We ran LAK ΔSCF on r2SCAN geometries on a Ga atom (neighbours O at 1.84, 1.84, 1.85 and 1.86 Å; nearest metal Zn at 3.02 Å; 2.39 Å from the defect) at interstitial H (charge +1; as a hydroxyl; nearest metals Ga at 2.4 Å, Zn at 2.5 Å, Ga at 3.1 Å, Ga at 3.2 Å and Ga at 3.3 Å) in a-InGaZnO (In:Ga:Zn = 1:4:1) (remark: not checked against measurements; a learned potential made the glass; includes a lasting rearrangement of the glass; without the cell's charged background, about 0.2 eV higher per unit of positive charge) and found that its core-level Ga 2p binding-energy shift (relative to its element's mean in the defect-free film) is 0.49 eV.
When a Ga atom (neighbours O at 1.82, 1.83, 1.84 and 1.93 Å; nearest metal In at 3.10 Å; 2.08 Å from the defect) at an O vacancy (charge +2; the missing O was bonded to 1 In, 1 Ga and 1 Zn; nearest metals Ga at 2.1 Å, Zn at 2.1 Å, In at 2.2 Å, Ga at 3.1 Å and Ga at 3.3 Å) in a-InGaZnO (In:Ga:Zn = 3:2:1) is calculated with LAK ΔSCF on r2SCAN geometries (remark: not checked against measurements; a learned potential made the glass; without the cell's charged background, about 0.2 eV higher per unit of positive charge), the core-level Ga 2p binding-energy shift (relative to its element's mean in the defect-free film) is 0.53 eV.
When a Ga atom (neighbours O at 1.83, 1.84, 1.88 and 1.92 Å; nearest metal Ga at 3.09 Å; 2.63 Å from the defect) at an O vacancy (charge +2; the missing O was bonded to 2 Ga and 1 Zn; nearest metals Ga at 2.3 Å, Ga at 2.5 Å, Ga at 2.6 Å, Zn at 3.1 Å and Ga at 3.4 Å) in amorphous Ga-Zn oxide (Ga:Zn = 2:1) is calculated with r2SCAN ΔSCF (remark: not checked against measurements; a learned potential made the glass; without the cell's charged background, about 0.2 eV higher per unit of positive charge), the core-level Ga 2p binding-energy shift (relative to its element's mean in the defect-free film) is 0.48 eV.
When a rhenium-for-gallium substitution in β-gallium oxide (charge +4, on the Ga site with 4 O at 1.84 to 1.87 Å, atom: Ga with 6 O at 1.90 to 2.33 Å, 3.7 Å from the defect) is calculated with PBEsol ΔSCF on r2SCAN geometries (remark: such values missed their lab check, which had only other elements), the core-level Ga 2p binding-energy shift (relative to the same site in the perfect crystal) is 1.40 eV and the core-level Ga 2p binding-energy shift (relative to the mean over Ga's sites in the perfect crystal) is 1.34 eV.
We ran PBEsol ΔSCF on HSE06 geometries on a Ga atom (bonded to 3 N at 1.87 to 2.10 Å and 1 Si at 2.47 Å; 1.8 Å from the defect's centre; 1.1 Å into the Al0.25Ga0.75N from the interface at the N face (000-1) of Al0.25Ga0.75N) at an N vacancy (charge -1; 0.8 Å into the Al0.25Ga0.75N from the interface at the N face (000-1) of Al0.25Ga0.75N) in a stack of Al₀.₂₅Ga₀.₇₅N/Si₃N₄ heterostructure formed on the polar surfaces of Al₀.₂₅Ga₀.₇₅N (remark: atoms' shifts narrowly missed their lab check; one small model of the interface) and found that its core-level Ga 2p binding-energy shift (relative to the same atom without the defect) is -0.81 eV, its initial-state part of the Ga 2p shift (relative to the same atom without the defect) is -0.42 eV and its final-state (screening) part of the Ga 2p shift (relative to the same atom without the defect) is -0.39 eV.
We ran HSE06 ΔSCF on r2SCAN geometries on a metal with a share of the trapped electrons at interstitial H (charge -1; with two electrons trapped on metals) in amorphous In-Ga-O with In:Ga = 1:5 (remark: not checked against measurements; a learned potential made the glass; without the cell's charged background, about 0.2 eV higher per unit of positive charge; some sites may ionize in a larger cell; some sites aren't minima in HSE06; most sites include a lasting rearrangement of the glass; most sites are probably less stable than at charge +1) and found that its core-level Ga 2p binding-energy shift (relative to its element's mean in the defect-free film, mean over 35 sites where that is Ga) is -0.56 eV, its core-level Ga 2p binding-energy shift (relative to its element's mean in the defect-free film, lowest of 35 sites where that is Ga) is -1.59 eV, its core-level Ga 2p binding-energy shift (relative to its element's mean in the defect-free film, highest of 35 sites where that is Ga) is -0.10 eV, its core-level Ga 2p binding-energy shift (relative to its element's mean in the defect-free film, mean over the 32 sites where it's bonded to 3 O) is -0.57 eV and its core-level Ga 2p binding-energy shift (relative to its element's mean in the defect-free film, mean over the 3 sites where it's bonded to 4 O) is -0.42 eV.
When a Ga atom (neighbours O at 1.79, 1.87, 1.99 and 2.24 Å; H at 1.63 Å; nearest metal Ga at 2.80 Å; 1.63 Å from the defect) at an O vacancy holding one H (charge +1; as H on metal; the missing O was bonded to 3 Ga; nearest metals Ga at 1.7 Å, Ga at 1.9 Å, Ga at 2.2 Å, In at 3.2 Å and Ga at 3.7 Å) in amorphous In-Ga-O with In:Ga = 1:2 is calculated with r2SCAN ΔSCF (remark: not checked against measurements; a learned potential made the glass; includes a lasting rearrangement of the glass; without the cell's charged background, about 0.2 eV higher per unit of positive charge), the core-level Ga 2p binding-energy shift (relative to its element's mean in the defect-free film) is 0.12 eV.
When a Ga atom (with a share of the trapped electrons; neighbours O at 1.87, 1.94 and 1.99 Å; nearest metal Ga at 2.57 Å; 1.54 Å from the defect) at an O vacancy (charge 0; the missing O was bonded to 1 In and 2 Ga; nearest metals Ga at 1.4 Å, Ga at 1.5 Å, In at 3.3 Å, In at 3.4 Å and Ga at 3.5 Å) in amorphous In-Ga-Zn oxide (In:Ga:Zn = 1:2:1) is calculated with LAK ΔSCF on r2SCAN geometries (remark: not checked against measurements; a learned potential made the glass; includes a lasting rearrangement of the glass), the core-level Ga 2p binding-energy shift (relative to its element's mean in the defect-free film) is -0.34 eV.
When a Ga atom (neighbours O at 1.82, 1.82 and 1.91 Å; H at 1.58 Å; nearest metal Zn at 2.59 Å; 1.58 Å from the defect) at an O vacancy holding one H (charge -1; as H on metal; the missing O was bonded to 1 Ga and 3 Zn; nearest metals Zn at 1.7 Å, Ga at 1.9 Å, Zn at 1.9 Å, Zn at 2.0 Å and Zn at 3.5 Å) in amorphous Ga-Zn-O with Ga:Zn = 1:2 is calculated with r2SCAN ΔSCF (remark: not checked against measurements; a learned potential made the glass; it may ionize in a larger cell; metals trap two of the electrons, and in HSE06 such forms are almost never as stable as charge +1; without the cell's charged background, about 0.2 eV higher per unit of positive charge), the core-level Ga 2p binding-energy shift (relative to its element's mean in the defect-free film) is -0.60 eV.
We ran r2SCAN ΔSCF on a Ga atom (neighbours O at 1.81, 1.87, 1.88 and 1.94 Å; nearest metal Ga at 2.89 Å; 2.6 Å from the defect) at an O vacancy (charge +2; the missing O was bonded to 2 In and 1 Ga; nearest metals Ga at 2.6 Å, In at 2.6 Å, In at 2.8 Å, In at 3.2 Å and In at 3.4 Å) in amorphous In-Ga-O with In:Ga = 2:1 (remark: not checked against measurements; a learned potential made the glass; includes a lasting rearrangement of the glass; without the cell's charged background, about 0.2 eV higher per unit of positive charge) and found that its core-level Ga 2p binding-energy shift (relative to its element's mean in the defect-free film) is 0.36 eV.
When a Ga atom (with a share of the trapped electrons; neighbours O at 1.84, 1.97 and 1.98 Å; nearest metal Ga at 2.41 Å; 3.88 Å from the defect) at interstitial H (charge -1; as a hydroxyl; nearest metals Ga at 2.4 Å, Ga at 2.6 Å, Ga at 2.7 Å, Zn at 3.0 Å and Ga at 3.2 Å) in amorphous Ga-Zn-O with Ga:Zn = 5:1 is calculated with r2SCAN ΔSCF (remark: not checked against measurements; a learned potential made the glass; metals trap two of the electrons; without the cell's charged background, about 0.2 eV higher per unit of positive charge), the core-level Ga 2p binding-energy shift (relative to its element's mean in the defect-free film) is -0.49 eV.
We ran r2SCAN ΔSCF on a Ga atom (with a share of the trapped electrons; neighbours O at 1.91, 1.93 and 1.98 Å; nearest metal Zn at 2.46 Å; 1.99 Å from the defect) at an O vacancy holding one H (charge -1; as H on metal; the missing O was bonded to 1 In, 2 Ga and 1 Zn; nearest metals Zn at 1.6 Å, Ga at 2.0 Å, Ga at 2.1 Å, In at 2.5 Å and Ga at 2.9 Å) in a-InGaZnO (In:Ga:Zn = 2:3:1) (remark: not checked against measurements; a learned potential made the glass; it may ionize in a larger cell; metals trap two of the electrons, and in HSE06 such forms are almost never as stable as charge +1; without the cell's charged background, about 0.2 eV higher per unit of positive charge) and found that its core-level Ga 2p binding-energy shift (relative to its element's mean in the defect-free film) is -0.82 eV.